formula  symmetry  case  functional  defect formation energy [eV]
CsKSeF₆  #149  neutral lithium in an interstitial position, 27-atom supercell, elemental reference states  PBEsol  0.79
Cd₃HgZnS₅  #1  neutral antisite zinc on the cadmium sublattice (site 1 of 3), 30-atom supercell, elemental reference states  PET-OMAD-S (machine-learned potential)  -0.29